DFT results

orthorhombic ZnHgSe2 (space group Cmmm) | r²SCAN+D3(BJ) (remark: doubtful: it includes the strain energy of another functional's geometry) | energy relative to the composition-weighted average of HgSe and ZnSe in their P42/mnm forms: 15.29 meV atom⁻¹